DFT results

## polar orthorhombic (Pca21) HfO2 with Ce on 12.5% of the cation sites, (111) film at +2% biaxial strain, one quasi-random Hf28Ce4O64 cell, single domain, axis 1 the long one and 3 along the polarization as counted from fluorite
r²SCAN+rVV10 results
remark: not checked against measurements
stiffness tensor element c44: 84 GPa
stiffness tensor element c55: 66 GPa
stiffness tensor element c66: 105 GPa

## the gas-phase dissociative electron attachment e⁻ + MgBr(OH) → MgBr⁻ + OH
CCSD(T)//ωB97X-D3(BJ) results
remark: not checked against measurements
0 K thermochemical threshold energy: 3.03 eV

## gaseous SiH3(NH2), name: aminosilane
PBE0-D3(BJ)//ωB97X-D3(BJ) results
remark: not checked against measurements
vertical IE: 9.79 eV
adiabatic ionization energy: 9.34 eV

## aqueous conversion of [Ru(C2H5O7P2)(H2O)4] (octahedral, doublet, ligand bound by 2 phosphoryl O, protonated at alcohol O and phosphoryl O) to [Ru(C2H5O7P2)(H2O)4] (octahedral, doublet, ligand bound by 1 alcohol O and 1 phosphoryl O, protonated at phosphoryl O ×2), ligand, in any protonation state: 1-hydroxyethane-1,1-diphosphonate
ωB97M-V/SMD//B3LYP-D4 with 12 explicit outer waters and a learned potential's vibrations results
remark: not checked against measurements; unsure by about 10 kJ/mol
Gibbs energy change under standard-state conditions at 25 °C: 9.0 kJ mol⁻¹

## Ta (elemental tantalum) (space group Im-3m), Si at an interstitial site (Si_i)
RPBE on r²SCAN geometries results
remark: not checked against measurements
dissolution energy of Si, referenced to bulk Si: 2.24 eV

## InGaZnO4 (indium gallium zinc oxide) (space group P2/m), vacancy–Ga defect pair (Vac_In–Ga_Zn), cation-ordered structure, lowest-energy configuration for each charge state
HSE results
remark: the supercell may bias an open shell's anisotropy; not checked against measurements
strain derivative of the defect formation energy, dE_f/dε, for biaxial tension in the (001) plane, q = -1, EF at the VBM: 45 meV/%
strain derivative of the defect formation energy under uniaxial tension along [100], charge state -1, Fermi level at the VBM: 39 meV/%

## gas-phase dissociative ionization e⁻ + SeH(tBu) → SeH⁺ + tBu + 2 e⁻
ωB97M-V//ωB97X-D3(BJ) results
remark: not checked against measurements
0 K thermochemical threshold energy: 12.25 eV

## amorphous In-Ga-Zn oxide (In:Ga:Zn = 5:1:3), O atom (neighbours In at 2.11 Å (which has 5 O), In at 2.15 Å (6 O), In at 2.31 Å (6 O)), defect-free, quenched sample 1, 1 eV broadening, energy scale calibrated to ZnO's measured peak
r²SCAN with a full core hole results
remark: not checked against measurements; a learned potential made the glass
O K-edge XAS peak cross-section (1st of 2 peaks): 1.07 Mb
absolute height of the 2nd of 2 peaks in the oxygen K-edge absorption spectrum: 0.80 Mb

## the gas-phase dissociative electron attachment e⁻ + PF2Br → PFBr + F⁻
CCSD(T)//ωB97X-D3(BJ) results
remark: not checked against measurements
0 K thermochemical threshold energy: 1.90 eV

## gas-phase dissociation BCl2(OEt)⁺ → BCl2⁺ + OEt
ωB97M-V//ωB97X-D3(BJ) results
remark: not checked against measurements; a structure keeps a stray imaginary mode
dissociation energy (T = 0 K): 2.44 eV

## single Mo adatom on In-substituted Cu(100) (In in 1/4 of the top layer)
transition-state theory on r²SCAN+rVV10 results
remark: not checked against measurements; the adatom is metastable, as it's lower once it enters or rearranges the surface; the adatom is partly embedded, or the surface buckles under it; functionals disagree on its spin; the added element's arrangement is assumed; the prefactor is assumed, and may be tenfold off
per-path rate constant for adatom exchange with a surface atom at 25 °C: 29000 s⁻¹
per-path rate constant for adatom exchange with a surface atom at 100 °C: 1.1e+06 s⁻¹
per-path rate constant for adatom exchange with a surface atom at 250 °C: 6.9e+07 s⁻¹
per-path rate constant for adatom exchange with a surface atom at 400 °C: 6.9e+08 s⁻¹

## bcc-Mo(110)/TiN/bcc-Mo(110) with a roughly 5 Å melt-quenched TiN layer, 3 small samples averaged, order bottom to top, close-packed directions aligned
r²SCAN + Landauer transport results
remark: this method missed its lab check on sharp joins of pure metals; a learned potential made the glass; the film has reacted with the leads
ASR (area-specific resistance): 2.38 fΩ m²

## Ru (0001), bare, reaction Hf(NEtMe)4 → Hf(NEtMe)3* + NEtMe* (Hf(NEtMe)4 = tetrakis(ethylmethylamido)hafnium), supercell area 1.01 nm², p_gas = 10 Pa
transition-state theory on rev-vdW-DF2//r²SCAN+rVV10 results
remark: this method missed its lab check on sticking probabilities; crowded by its periodic images; the product can fall back, so it assumes a further step that takes 1 s; with estimated vibrations
log10(net TOF / s⁻¹) at 150 °C, without competing reactions: -7.1
log10(net TOF / s⁻¹) at 250 °C, without competing reactions: -5.9
log10(net TOF / s⁻¹) at 350 °C, without competing reactions: -5.0
log10(net TOF / s⁻¹) at 450 °C, without competing reactions: -4.3

## a-SiC:H with 42 at.% H (modeled as Si40C44H60), reaction Si-Si + HCl → Si-Cl + H-Si of one molecule with one Si-Si bond, at one 2.39 Å bond picked as typical, with the attacked Si bonded to 2 C and 2 Si, and the leaving Si to 1 H, 2 C and 1 Si at angles of 98°, 116° and 116° to the bond, at the transition state
r²SCAN+rVV10 results
remark: the glass is a bond-switching model
imaginary frequency ν‡ with the rest of the glass network frozen: 922 cm^-1
Si(attacked)–Si(leaving) distance: 2.75 Å
distance between the attacked Si and the Cl of the molecule: 2.88 Å
Cl–H distance (Cl from the molecule, H the transferred atom): 1.69 Å
distance between the leaving Si and the transferred H: 2.13 Å

## amorphous SiO2 slab bearing 4.1 OH per square nanometer of surface, band of the bend of OH bonded to Si (mixed with the antisymmetric Si-O stretch of O bonded to two Si; the 2nd highest in wavenumber of 3 such; one mode per cell) at the reacting site before the step O-H* + O-SiMe2(NMe2)* → (O)2SiMe2* + HNMe2 (earlier: SiMe2(NMe2)2 binds at O-H and loses NMe2 as HNMe2), in-plane cell area of 1.5 nm²
rev-vdW-DF2 results
remark: not checked against measurements; one small patch, and a learned potential made the glass
IR intensity per cell with the field normal to the surface: 52 km/mol

## a Si dangling bond (backed by one Ge, one O and one Si) near the interface of HfO2/SiO2 on Si0.75Ge0.25(001) strained to Si, 0.6 Å into the Si0.75Ge0.25 from interface 1, the upper (001) face of Si0.75Ge0.25 against SiO2, total charge 0, reaction: Si-H + HF → Si-F + H2
HSE06 + transition-state theory with a kT/h prefactor results
remark: one path at one site in one model; more than one step, with one saddle converged; not checked against measurements
log10 of the ZPE-corrected forward rate constant in s⁻¹ at 125 °C: 4.1
log10 of the ZPE-corrected forward rate constant in s⁻¹ at 400 °C: 7.9
log10 of the ZPE-corrected reverse rate constant in s⁻¹ at 125 °C: -17.5
log10 of the ZPE-corrected reverse rate constant in s⁻¹ at 400 °C: -4.8

## gas-phase dissociative electron attachment e⁻ + TaCl3(NEtMe) → TaCl3⁻ + NEtMe
PBE0-D3(BJ)//ωB97X-D3(BJ) results
remark: not checked against measurements; a ground state's spin is unsure
0 K thermochemical threshold energy: 2.41 eV

## Hf0.5Zr0.5O2:Dy (Pca2₁, 6.25% cation-site substitution, 1.56% of O sites vacant for charge balance), fully relaxed Hf15Zr15Dy2O63 supercell, one special quasi-random structure
HSE results
remark: not checked against measurements
a lattice parameter: 5.271 Å
b-axis length: 5.063 Å
c-axis lattice constant: 5.102 Å

## F-doped silicon oxide (SiOF) with 7 at.% F (amorphous Si36F8O68 model), reaction Si-F + HBr → Si-Br + HF of one molecule with one Si-F bond, r(Si–F) = 1.58 Å, one bond selected for low E_product, attacked Si CN = 1 (F) + 3 (O), leaving F CN = 1 (Si)
r²SCAN+rVV10 results
remark: this method missed its lab check on reaction energies; the glass is a bond-switching model
free energy change of the reaction at 25 °C with the by-product evolved as gas and every gaseous species at 1 bar: 0.55 eV
free energy change of the reaction at 400 °C with the by-product evolved as gas and every gaseous species at 1 bar: 0.55 eV
free energy change of the reaction at 900 °C with the by-product evolved as gas and every gaseous species at 1 bar: 0.54 eV

## Sc(CH3C(O)CHC(CH2)O)(acac)2 adsorbed on Sc/Si-terminated ScSi(010) (axes c < a < b), acac: acetylacetonate
r²SCAN+rVV10//rev-vdW-DF2 results
remark: the same calculation in rev-vdW-DF2 missed its lab check; the program warned about an electronic state
ΔE_form (ref. Sc(s), CH4(g), H2O(g), H2(g)): 6.24 eV

## ZnSe (zinc monoselenide) (space group F-43m), bromine replacing selenium at the intrinsic stacking fault on the (111) plane, charge state +1
HSE06 on r²SCAN geometries results
remark: not checked against measurements
dopant segregation energy at the site closest to the fault plane, taken from the side of the polar fault with the lower dopant energy, negative values meaning segregation is favored: -0.005 eV
dopant segregation energy at the most favorable site near the fault, taken from the side of the polar fault with the lower dopant energy, negative values meaning segregation is favored: -0.011 eV

## monoclinic HfO2 (space group P21/c), W on Hf's site, net spin 0 μB at charge +2 and 1 μB at charge +1
HSE results
remark: such values missed their lab check
lattice relaxation energy in charge state +2, starting from the relaxed structure of charge state +1: 0.90 eV
dimensionless Huang–Rhys coupling constant S for the defect relaxing in charge state +2 from its charge +1 geometry: 17
effective vibrational energy ħΩ of the charge +2 state along the +2/+1 configuration coordinate: 46 meV
lattice relaxation energy in charge state +1, starting from the relaxed structure of charge state +2: 0.94 eV
dimensionless Huang–Rhys coupling constant S for the defect relaxing in charge state +1 from its charge +2 geometry: 18
effective vibrational energy ħΩ of the charge +1 state along the +2/+1 configuration coordinate: 46 meV

## substitutional defect Re_W in an unsupported WSi2N4 sheet one monolayer thick
HSE results
remark: such sites, shapes and spins missed their lab check
overall spin moment when the charge is -1: 0.0 μB
shortest Re–N interatomic distance at charge -1: 2.07 Å
QB(Re) at q = -1: 1.61 e

## dissociation of adsorbed WOCl2 into WOCl* and Cl* on Si-terminated t-WSi2(112) (tetragonal)
RPBE//rev-vdW-DF2 results
activation energy from the adsorbed reactant: 0.02 eV

## Rh self-diffusion along the Σ11 (113)[1-10] symmetric tilt grain boundary in fcc Rh
RPBE results
remark: the same calculation in r2SCAN missed its lab check
Q ∥ [1-10] (incl. any defect formation): 2.15 eV
Q ∥ [33-2] (incl. any defect formation): 3.01 eV
activation energy difference relative to bulk diffusion, along the easiest direction: -1.29 eV

## HfC (hafnium(IV) carbide) (space group Fm-3m), Cu replacing Hf (Cu_Hf), rich conditions defined by equilibrium with the elemental solids or by vacancy formation energies falling to zero, other intermetallic or compound phases disregarded
r²SCAN results
remark: not checked against measurements
solution energy of Cu under Hf-rich conditions, relative to bulk Cu: 6.45 eV
solution energy of Cu under C-rich conditions, relative to bulk Cu: 5.00 eV

## Hf0.5Zr0.5O2:Cr (Pca2₁, 6.25% cation-site substitution, 1.56% of O sites vacant for charge balance), fully relaxed Hf15Zr15Cr2O63 supercell, one special quasi-random structure
GGA-PBEsol results
remark: not checked against measurements
Hill-averaged bulk modulus: 201 GPa
Hill shear modulus, GH: 98 GPa

## a-C:H network whose H atomic fraction is 36% (represented by C96H54), one CO molecule
transition-state theory on PBE0-D3(BJ) on r²SCAN+rVV10 geometries results
remark: not checked against measurements; the glass is a bond-switching model; for the intact gas, which may also react with the glass; uncertain by an order of magnitude or more; a real film may be far more permeable; in some cells a lower path may be missing
lg P at 25 °C (permeability P in mol/(m·s·Pa), dilute permeant, median over 5 cells): -44.1
lg P at 200 °C (permeability P in mol/(m·s·Pa), dilute permeant, median over 5 cells): -33.6
lg P at 400 °C (permeability P in mol/(m·s·Pa), dilute permeant, median over 5 cells): -28.1

## AlN (aluminium nitride) (space group P6_3mc), wurtzite phase, sheared on the (0001) plane in the [1-100] direction under 4 GPa constant confining pressure, remaining stresses relaxed, stress and strain measured from the hydrostatically compressed state
HSE06 on r²SCAN geometries results
remark: on a coarse k-mesh that may miss the band edges
energy gap Eg at the strain of maximum r2SCAN stress: 4.69 eV

## acetone adsorbed on amorphous Al2O3 with 7.2 OH per nm², coverage 0.90 × 10¹⁴ cm⁻², molecular state
ωB97M-V//r²SCAN+rVV10 results
remark: not checked against measurements; one small patch, and a learned potential made the glass; the surface is metastable, as it has a lower form
adsorption energy, negative when adsorption is favourable: -1.15 eV

## O vacancy near the amorphous HfO2/amorphous InGa3Zn2O8 interface, 2.0 Å into the amorphous HfO2 from interface 1, total charge +1, reaction: H in the O vacancy → the vacancy + H on a nearby anion
HISS + transition-state theory with a kT/h prefactor results
remark: one path at one site in one model; may include a change elsewhere in the stack; the products have a lower arrangement; not checked against measurements
log10 of the ZPE-corrected reverse rate constant in s⁻¹ at 125 °C: 10.9
log10 of the ZPE-corrected reverse rate constant in s⁻¹ at 400 °C: 11.9

## amorphous phase of In-Ga-Zn-O with 1:2:1 cation stoichiometry, O atom (bonded to 2 Ga and 1 Zn; 3.17 Å from the defect) at interstitial H (charge +1; as a hydroxyl; nearest metals In at 2.5 Å, Ga at 2.5 Å, In at 2.6 Å, Ga at 3.0 Å and Ga at 3.0 Å)
LAK on r²SCAN geometries results
remark: such values missed their lab check; a learned potential made the glass; includes a lasting rearrangement of the glass
nuclear quadrupole coupling constant C_Q of ¹⁷O: 5.89 MHz